[optB88-vdW//r²SCAN+rVV10] OH-terminated amorphous SiO2 (4.1 OH nm⁻²), reaction Ru(chd)(CO)3 → Ru(chd)(CO)2* + CO (Ru(chd)(CO)3 = tricarbonyl(1,3-cyclohexadiene)ruthenium) at a full inhibitor layer of trimethoxy(propyl)silane (bound by Si(nPr)(OMe)3 + H* → SiC5H13O2* + CH4O; 2.8 per nm²), simulation cell cross-section 1.45 nm² (remark: not checked against measurements; from a constrained structure, not a true saddle; one patch of a glass that a learned potential made; the slab has a lower form): apparent activation energy relative to the separated reactants = 3.43 eV, activation barrier relative to the adsorbed state = 4.21 eV, inhibitor-induced shift in transition-state energy (inhibited minus uninhibited surface, each at its best site) = 2.85 eV